Calculated properties

According to MACE-MPA-0 (machine-learned potential), a 2D sheet of HfZrS4 (εxx = +2.4%, other strain components zero, x ∥ shortest lattice vector) (remark: without LO-TO splitting) has a top optical phonon of 308 cm⁻¹.